Calculated properties

With DFT (PBE), we obtain for 2H-SiC (space group P63mc, hexagonal) (+1% biaxial strain in the (0001) plane) a strain-induced change in total energy of 3.577 meV per atom and a direction-averaged in-plane stress σ_ip (positive for tension) of 5.606 GPa.